First-principles data

a-HfO2 (6.7 OH/nm²), Zr atom (bonded to 4 Cl, and to 2 O of the surface) of intact adsorbed ZrCl4, surface coverage 0.84 nm⁻²; r2SCAN+rVV10 (remark: one small patch, and a learned potential made the glass; a bond of the surface opens); smallest bonded Zr–Cl distance: 2.37 Å; distance from Zr to its farthest bonded Cl neighbor: 2.66 Å; shortest Zr–O bond length to the surface: 1.94 Å; maximum bond length r_max(Zr–O_surf): 2.24 Å; z coordinate relative to the highest non-hydrogen atom of the slab without adsorbate: -0.3 Å